{"formula": "single W adatom on the Al(111) surface whose outermost layer is one-quarter Mn", "xc": "PBEsol", "remark": "the added element's arrangement is assumed", "nearest-neighbor Al distance at the saddle point of the minimum-barrier hop [angstrom]": 2.44, "height h at the TS of the most favorable hop, above the top atom of the clean surface [angstrom]": 1.75, "Bader charge at the transition state of the lowest-barrier hop [e]": -1.75, "abs(μ_spin) on the adatom (Hirshfeld, easiest-hop saddle) [Bohr magnetons]": 1.26}